Crystal  Space group  Case  Theory  Remark  Result
MgRuAs  P4/nmm, #129  neutral missing Mg atom (v_Mg), 24 atoms per supercell  HISS  -  density of states within about 0.4 eV of the Fermi level 0.319 states/eV per atom
Mo3IrPtAl3  P3, #143  -  r2SCAN+SOC  doubtful: it includes the strain energy of another functional's geometry  formation energy -0.28 eV/atom
β-molybdenum digermanide  I4/mmm, #139  Sb substitutional on Ge (Sb_Ge), 1 out of 18  PBEsol  -  substitution energy 0.98 eV
TiSe2  P63/mmc  sheet, 2 layers  LDA  -  density of states within about 0.2 eV of the Fermi level 0.391 states/eV per atom